Calculated properties

monoclinic TaIrSi (P2_1/m, #11), zinc incorporated on the silicon sublattice (Zn(Si)) (next to 5 Ir and 4 Ta), on 1 of 12 sublattice sites / r2SCAN meta-GGA / electronic density of states near the Fermi level (within about 0.4 eV): 0.388 states/eV per atom
monoclinic Y4Hf2As5P (Cm, #8) / BEEF-vdW / electronic density of states near the Fermi level (within about 0.4 eV): 0.288 states/eV per atom / mixing enthalpy with respect to P-3m1 Y2HfP3 and P-3m1 Y2HfAs3: -0.003 meV per atom